We ran transition-state theory on optB88-vdW//r2SCAN+rVV10 (no better than guessing on published processes) on the initial uptake of HfCl4 after the inhibitor diethyl sulfide (100 Pa; a full layer wherever it stays) on clean (111) surface of copper in comparison with amorphous HfO2 bearing 6.7 OH per square nanometer (precursor gas at 10 Pa) (remark: r2SCAN+rVV10 missed its lab check on sticking probabilities; first steps on ideal surfaces, not a film's selectivity; one patch of a glass that a learned potential made; the limits are for a further step that takes 1 s or no time; this approach missed its lab check on selectivity; uptake on Cu(111) is rough; uptake on HfO2 may be too high) and found that its minimum log10 ratio of the uptake rate on Cu(111) to that on HfO2 at 150 °C is -8.1, its minimum log10 ratio of the uptake rate on Cu(111) to that on HfO2 at 250 °C is -9.6, its minimum log10 ratio of the uptake rate on Cu(111) to that on HfO2 at 350 °C is -10.6, its maximum log10 ratio of uptake rates, Cu(111) over HfO2, at 150 °C (upper bound) is 0.0, its maximum log10 ratio of uptake rates, Cu(111) over HfO2, at 250 °C (upper bound) is 0.0 and its maximum log10 ratio of uptake rates, Cu(111) over HfO2, at 350 °C (upper bound) is 0.0.